Computed values

In2Se (P-3m1), Pb substituting for In, 1 in 18
functional: HSE06 hybrid DFT
remark: doubtful: it includes the strain energy of another functional's geometry
energy of substitution: 0.23 eV

Cu2SnTe3 (Cm), Cd(Cu), substituted fraction x = 1/10
functional: HSE06 hybrid DFT
remark: doubtful: it includes the strain energy of another functional's geometry
energy of substitution: 0.02 eV

germanium (P43212), Co(Ge) (site 1 of 2), substituted fraction x = 1/48
functional: DFT-LDA
remark: doubtful: it includes the strain energy of another functional's geometry
energy of substitution: 1.82 eV

palladium diselenide (P21/c), Co(Pd), substituted fraction x = 1/12
functional: DFT-LDA
remark: doubtful: it includes the strain energy of another functional's geometry
energy of substitution: -0.92 eV

Fe13Ge3 (Pm-3m), Mg(Fe) (site 2 of 4), substituted fraction x = 1/26
functional: SevenNet-0 (machine-learned potential)
energy of substitution: 0.40 eV

SnGe5Si8 (Imm2), C(Ge) (site 3 of 5), substituted fraction x = 1/10
functional: DFT (PBEsol)
remark: doubtful
energy of substitution: 1.74 eV

BaCu2P2 (Cmme), Te(P) (4-fold site), substituted fraction x = 1/12
functional: vdW-DF2
remark: doubtful: it includes the strain energy of another functional's geometry
energy of substitution: 0.28 eV

TaP (I41md), N substituting for P, 1 in 18
functional: DFT (PBEsol)
energy of substitution: 1.17 eV

ordered In0.25Ga0.75S (R3m), Zn(Ga) (site 1 of 3), substituted fraction x = 1/12
functional: rVV10
energy of substitution: 0.60 eV

CaIrFeGe2 (I-4m2), Ru substituting for Fe, 1 in 5
functional: PET-OMat-S (machine-learned potential)
energy of substitution: -0.56 eV

W3MoS2Se6 (Cm), Nb(W) (next to 6 Se), substituted fraction x = 1/6
functional: rVV10
energy of substitution: -0.82 eV

L12 TiAl3 (Pm-3m), Zr substituting for Ti, 1 in 8
functional: AM05
remark: doubtful: it includes the strain energy of another functional's geometry
energy of substitution: -0.29 eV

ScSe (P63/mmc), S substituting for Se (site 1 of 2), 1 in 16
functional: MACE-MPA-0 (machine-learned potential)
energy of substitution: -0.67 eV

behoite (BeH2O2), P(O) (site 2 of 2), substituted fraction x = 1/16
functional: HSE06 hybrid DFT
energy of substitution: 6.55 eV

YSc4In3N8 (Pm), O(N) (site 5 of 8), substituted fraction x = 1/16
functional: optB88-vdW
remark: doubtful: it includes the strain energy of another functional's geometry
energy of substitution: -2.31 eV

Cd5Zn3Se6Te2 (R3m), In(Zn) (site 1 of 3), substituted fraction x = 1/9
functional: PBEsol+D3(BJ)
remark: doubtful: it includes the strain energy of another functional's geometry
energy of substitution: 0.63 eV